{"formula": "free-standing (010) slab of nonpolar orthorhombic (Pbcn) HfO2 with 6 cation layers", "case": "Miller indices referred to a 4.9 × 5.7 × 5.2 Å cell, 1 H2O adsorbed per 25 Å² surface cell on each side", "xc": "r2SCAN+rVV10", "remark": "not checked against measurements; it may have no barrier to the lower form; only metastable", "in-plane surface stress τ in the direction of the 4.90 Å cell vector (positive in tension) [N/m]": 1.30, "transverse surface stress (90° to the 4.90 Å cell axis, tensile > 0) [N/m]": 2.66, "shear surface stress along the 4.90 Å cell edge (absolute value) [N/m]": 2.90}